Computed values

Zr2Ru3Sn [P-3m1]; DFT (PBEsol) (remark: without LO-TO splitting); highest-frequency Γ mode without LO–TO splitting 219 1/cm
Cu3AsS4 [P-43m]; DFT-LDA; E_form -0.35 eV atom⁻¹ [lab value: Cu3AsS4 (enargite, Pmn21): formation enthalpy = -179 kJ/mol, or -0.2319 eV/atom (298.15 K)]
LaPt5Al2 [I4/mmm]; optB88-vdW (remark: doubtful: it includes the strain energy of another functional's geometry); E_form -1.02 eV atom⁻¹
PtCoO2 [R-3m], +4.5% shear strain between [1-100] and [11-20]; r2SCAN+SOC; D(E) averaged from about 0.2 eV below to about 0.2 eV above E_F 0.116 states/eV per atom; elastic strain energy 6.978 meV/atom; shear stress 4.962 GPa